LDA gives the Sb_Si defect in Cd1 N2 Si1 (space group I4̄2d) (substituted fraction x = 1/8) (remark: doubtful: it includes the strain energy of another functional's geometry) a substitution energy of 5.67 eV. LDA gives NiAs-type AlP(101̄0) surface (space group P6₃/mmc) (thickness t = 9.3 Å) a work function of 5.74 eV.